Crystal, System, Theory, Remark, "Common logarithm of the net per-site reaction rate in s⁻¹ at 150 °C, competition from other reactions ignored", "Common logarithm of the net per-site reaction rate in s⁻¹ at 250 °C, competition from other reactions ignored", "Common logarithm of the net per-site reaction rate in s⁻¹ at 350 °C, competition from other reactions ignored"
W(110) (clean surface), "reaction Hf(OiPr)4 → Hf(OiPr)3* + OiPr* (Hf(OiPr)4 = tetraisopropoxohafnium) at a full inhibitor layer of acetic acid (bound by AcOH → C2H3O2* + ½ H2; 7.4 per nm²), less one molecule per cell,, cell footprint 1.48 nm², gas pressure set to 10 Pa", transition-state theory on rev-vdW-DF2//r²SCAN+rVV10, "not checked against measurements; a higher saddle may lie on the way; the inhibitors move aside, over an unknown barrier; the product can fall back, so it assumes a further step that takes 1 s; with estimated vibrations", -45.1, -37.6, -33.4
amorphous SiO2 with 4.1 OH per nm², "reaction O-H* + Mo(C6H6)2 → O-Mo(C6H6)(C6H6·H)* at a full inhibitor layer of (dimethylamino)trimethylsilane (bound by SiMe3(NMe2) + H* → SiC3H9* + C2H7N; 2.8 per nm²), 1.45 nm² cell, gas at 10 Pa", transition-state theory on optB88-vdW//r²SCAN+rVV10, "not checked against measurements; a spectator ligand has slipped on or left its metal; a structure isn't fully relaxed; one patch of a glass that a learned potential made; the product can fall back, so it assumes a further step that takes 1 s; the slab has a lower form; with estimated vibrations", -30.8, -27.1, -25.0